DFT results

rev-vdW-DF2 gives N2O adsorbed on Ru(0001) precovered with 1.3 dmpd per nm² (1.59 nm² cell, dmpd: 2,4-dimethylpentadienyl) a Bader net charge Q_ads of -1.25 e, a Δφ on adsorption of 0.24 eV and an ω_max of the adsorbate (harmonic) of 848 cm⁻¹.